Calculated properties

[r2SCAN] SnBi2SrO6 (space group #146), -2.4% biaxial strain in the (10-10) plane: total energy per atom referenced to zero strain = -2.975 meV atom⁻¹, average in-plane stress (σ_xx + σ_yy)/2 (tensile > 0) = -0.744 GPa
[SevenNet-l3i5 (machine-learned potential)] SnIn2Zr5 (space group #139): lowest Γ-point phonon frequency excluding acoustic modes (imaginary reported as negative) = 79.82 1/cm
[HSEsol] Bi2S3 (space group P31c): calculated direct gap E_g,dir = 1.619 eV [experiment: Bi2S3 (Pnma): smallest direct gap 1.7 eV (electrodeposited film)]
[WC] TaZnTl2 (space group P4/mmm) (remark: doubtful: it includes the strain energy of another functional's geometry): formation enthalpy = 0.57 eV atom⁻¹